Simulation summary

Calculations on a neutral As-on-Ga antisite (next to 4 P) in Ga6P4SbAs (C222) (48-atom cell) with OFR2 yield a calculated widest gap near the Fermi level of 0.382 eV and a calculated gap between filled and empty levels of 0.382 eV.